Calculations on filled skutterudite BaRu4Sb12 (structure optimized with r2SCAN) with DFT-HSE06 yield a Sharvin conductance per unit area through the (001) plane of 0.104 ×10¹⁵ S/m², a Sharvin conductance per unit area through the (110) plane of 0.108 ×10¹⁵ S/m² and a Sharvin conductance per unit area through the (111) plane of 0.109 ×10¹⁵ S/m².